Calculated properties

HSE06 gives orthorhombic CaLa2AgAu5 [Amm2, #38] a density of states N(E) averaged over approximately EF ± 0.4 eV of 0.516 states/eV per atom and a CaLa2Ag6–CaLa2Au6 mixing energy (P6/mmm endmembers as reference) of -13.00 meV atom⁻¹.
HSE06 predicts that the (110) face of tetragonal ordered Cs0.2Rb0.8Br [I4/mmm, #139] (10.4 Å film) has a surface formation energy of 0.1 J/m².
r2SCAN gives neutral Ir on the Ti site in hexagonal Ti2IrAl3 [P6_3/mmc, #194] (36-atom cell, from the pure elements) an E_f of 0.3 eV.
r²SCAN+rVV10 predicts that a Mn substitutional on Ni (site 1 of 2) in hexagonal FePdNi6 [P-6m2, #187] (1 in 18) has a density of states N(E) averaged over approximately EF ± 0.4 eV of 0.925 states/eV per atom, an electron spin polarization in an energy window around EF of -67.14 %, a net μ_spin per cell of 26.27 Bohr magnetons and a largest local magnetic moment (spin contribution) of 3.673 Bohr magnetons.
OFR2 gives orthorhombic NiPtSi2 [Pmn2_1, #31] a density of states N(E) averaged over approximately EF ± 0.4 eV of 0.285 states/eV per atom and a NiSi–PtSi mixing energy (Pnma endmembers as reference) of 15.23 meV atom⁻¹.
r²SCAN+rVV10 gives a Ta substitutional on Nb (site 2 of 5) in monoclinic Nb5CrCN5 [Pm, #6] (1 in 10) (remark: not the ground state) a density of states N(E) averaged over approximately EF ± 0.4 eV of 0.370 states/eV per atom, an electron spin polarization in an energy window around EF of 6.15 %, a net μ_spin per cell of 6.04 Bohr magnetons and a largest local magnetic moment (spin contribution) of 2.744 Bohr magnetons.
MVS gives tetragonal RuAl5 [I4/mcm, #140] a density of states N(E) averaged over approximately EF ± 0.4 eV of 0.402 states/eV per atom.
HSE06 predicts that the (010) face of monoclinic OsBiSe [P2_1/c, #14] (16.0 Å film) has a valence band maximum below the vacuum level of 4.7 eV.
LDA predicts that Na2LaSbS4 [P2/m] has a hole effective mass (harmonic mean over directions) of 0.417 m0.
HSEsol gives a neutral Te vacancy defect (site 1 of 2) in a sheet of CuAlTe2 (36-atom cell) an EA of 3.5 eV.
HSE12s predicts that hexagonal SrMg5 [P6/mmm, #191] has a density of states N(E) averaged over approximately EF ± 0.4 eV of 0.514 states/eV per atom.
MS0 gives the (100) face of orthorhombic ordered In0.4Ga0.6P0.8As0.2 [Imm2, #44] (8.0 Å film) an EA of 3.9 eV.